Computed values

Na2ZnMnO4 in P-6m2, no. 187 by DFT-PBE -> theoretical energy band gap 0.00 eV
InGa2ScN4 in P-42m by vdW-DF-cx -> theoretical energy band gap 1.75 eV
Li4AgF5 in C2/m, no. 12, +1.5% biaxial strain in the (001) plane by DFT-PBEsol -> theoretical minimum direct band gap 2.818 eV
CoIrNi2Si8 in R-3m, no. 166, +2% uniaxial strain along [0001] by DFT (r2SCAN) -> electronic DOS in a window of about ±0.4 eV centered on the Fermi energy 0.187 states/eV per atom